Formula  Symmetry  Functional  Result
HgMgP<sub>4</sub>Sn<sub>2</sub> (110)  I-4, tetragonal  band alignment in G0W0 (on r2SCAN's bands)  ionisation energy by G0W0 6.04 eV; electron affinity by G0W0 4.66 eV
CuCdAlS3  Cm  an optimally tuned hybrid (PBE-based)  tuned share of exact exchange at short range 26.7 %; spread of the Wannier function that it's tuned on 0.68 Å²